Calculated properties

C2GeSi (space group R3m) / r²SCAN (remark: doubtful: it includes the strain energy of another functional's geometry) / formation energy 0.00 eV per atom
monoclinic As2 Ga3 N4 Sb3 (space group Cm, No. 8) / PET-OMat-S (machine-learned potential) / formation energy 0.24 eV per atom
trigonal Cl2 N1 Na4 P1 (space group P3m1, No. 156) / GGA-PBE / formation energy -0.92 eV per atom
monoclinic Cs4 F5 Tl1 (space group C2/m, No. 12) / GGA-PBE / formation energy -2.43 eV per atom
Na3CuBr4 (space group P-43m) / GGA-PBEsol (remark: doubtful: it includes the strain energy of another functional's geometry) / formation energy -1.25 eV per atom
orthorhombic B2 C1 Ge1 Pb1 (space group Ima2, No. 46) / MACE-MPA-0 (machine-learned potential) / formation energy 0.48 eV per atom
tetragonal Pb4 S5 Sn1 (space group I4/mmm, No. 139) / GGA-PBEsol / formation energy -0.54 eV per atom
PbPSe3, sheet / PET-OMAD-S (machine-learned potential) / formation energy -0.27 eV per atom
triclinic Bi1 F12 Li2 Sb1 (space group P-1, No. 2) / PET-MAD-S 1.6 (machine-learned potential) / formation energy -2.55 eV per atom
rhombohedral Cr3 Mo3 Sn2 (space group R32, No. 155) / r²SCAN / formation energy 0.29 eV per atom
cubic Ge1 Mn3 (space group Pm-3m, No. 221) / MACE-MPA-0 (machine-learned potential) / formation energy -0.10 eV per atom
rhombohedral Mo1 Se1 Te1 (space group R3m, No. 160) / r²SCAN (remark: doubtful: it includes the strain energy of another functional's geometry) / formation energy -0.47 eV per atom
TlGaSeTe (space group Cm) / PBE+SOC (remark: doubtful: it includes the strain energy of another functional's geometry) / formation energy -0.29 eV per atom
cubic Co3 N1 Tl1 (space group Pm-3m, No. 221), moments aligned ferromagnetically / GGA-PBE (remark: doubtful) / formation energy 0.22 eV per atom
orthorhombic Ge1 Se2 Sn1 (space group Cmc21, No. 36) / rev-vdW-DF2 / formation energy -0.34 eV per atom
Cd2Bi (space group P63/mmc) / MACE-MPA-0 (machine-learned potential) / formation energy 0.09 eV per atom
trigonal Hg2 Mg1 S3 (space group P3m1, No. 156) / GGA-PBEsol / formation energy -0.58 eV per atom
tetragonal Au1 Cl2 Na1 (space group P4/mmm, No. 123) / GGA-PBE / formation energy -0.86 eV per atom
orthorhombic C1 N2 Nb3 (space group Immm, No. 71) / GGA-PBE / formation energy -0.90 eV per atom
cubic TiO2 (space group Fm-3m, No. 225) / GGA-PBEsol / formation energy -2.91 eV per atom [observed: TiO2 (phase not stated): formation enthalpy -945.4 kJ/mol, or -3.266 eV/atom]
rock-salt InN, relaxed from Cmcm / GGA-PBE / formation energy 0.30 eV per atom [observed: InN (P63mc): formation enthalpy -4.8 kcal/mol (298 K)]
HfZr2TiO8 (space group P-42m) / MACE-MPA-0 (machine-learned potential) / formation energy -3.46 eV per atom
monoclinic As4 O3 S3 (space group C2, No. 5) / r2SCAN+D3(BJ)-ATM / formation energy -0.67 eV per atom
monoclinic Cs6 Fe2 O5 (space group C2/m, No. 12) / PBE+U / formation energy -1.43 eV per atom